Calculated properties

With r2SCAN, we obtain for tetragonal As4Ca2Pd3Pt (P-4m2) a colour CIELAB (L*) of 78, a colour CIELAB (a*) of 3, a colour CIELAB (b*) of 24 and a colour CIELAB (C*) of 24. Calculations on tetragonal MgVZn6 (P4/mmm) with r2SCAN yield an elastic constant (C11) of 117 GPa, an elastic constant (C12) of 85.1 GPa, an elastic constant (C13) of 57.7 GPa, an elastic constant (C33) of 141 GPa, an elastic constant (C44) of 58.2 GPa and an elastic constant (C66) of 74.9 GPa.